GGA-PBE gives SiGe [#194] a DOS within ~0.2 eV of EF of 0.371 states/eV per atom, a Hill shear modulus of 26.58 GPa, an isotropic Young's modulus in the Voigt–Reuss–Hill (VRH) scheme of 71.05 GPa and a total energy with respect to the P63mc structure of 303.7 meV per atom.
GGA-PBEsol predicts that In3AlNAs3 [#156] has a lowest zone-center optical phonon frequency (negative if imaginary) of 29.90 cm^-1.
HSE06@PBE predicts that HgZn3Te4 [#156] has a computed direct band gap of 0.999 eV.
GW (G0W0@PBEsol) gives Mg3CdS4 [#215] a computed Eg of 4.06 eV.
SevenNet-0+D3(BJ) (machine-learned potential) gives HfTiO4 (hafnium titanate) [#8] an average volume per atom of 13.3 Å³ per atom.
GGA-PBE predicts that Sr2InSbS6 [#25] has a computed Eg of 0.00 eV.
GGA-PBEsol predicts that rutile magnesium fluoride [#136] (-1.5% [100] uniaxial strain) has an E_strained − E_unstrained of 0.660 meV per atom and a uniaxial stress (tension positive) of -1.074 GPa.
GGA-PBEsol predicts that HfZrO4 (HZO) [#7] (ε_biax = -2.4% in the (001) plane, all other strains zero) (remark: doubtful) has a me* of 1.24 m0.
r2SCAN0 gives Y3InN4 [R-3m] (-2.4% uniaxial strain along [0001]) a computed Eg of 2.85 eV.
GGA-PBE gives Mo2RuCoSi2 [#47] (+1.2% (001) biaxial strain) a DOS within ~0.2 eV of EF of 0.676 states/eV per atom, an E_strained − E_unstrained of 3.958 meV per atom and an average in-plane stress (tensile positive) of 3.336 GPa.
DFT-LDA gives SnSiO4 [C2] (+1% biaxial strain in the (010) plane) a lattice parameter along the a axis of 5.215 Å, a unit-cell edge length b of 9.186 Å, a lattice constant c of 8.783 Å, a volumetric mass density of 3.328 g/cm^3, a mean nearest-neighbor separation of 1.690 Å and a minimum distance from Sn to its nearest neighbors of 1.903 Å.
PET-OMat-S (machine-learned potential) predicts that GdFePt [#74] (-1.2% (001) biaxial strain) has an E_strained − E_unstrained of 3.102 meV per atom and an average in-plane stress (tensile positive) of -2.376 GPa.